DFT results

DFT-r2SCAN predicts that monoclinic ordered Cd<sub>0.75</sub>Zn<sub>0.25</sub>Se<sub>0.75</sub>Te<sub>0.25</sub> in Cm, no. 8 (uniaxial strain ε = +0.75% along [100]) has an energy relative to the unstrained cell of 0.248 meV/atom and a uniaxial stress, positive in tension of 0.367 GPa.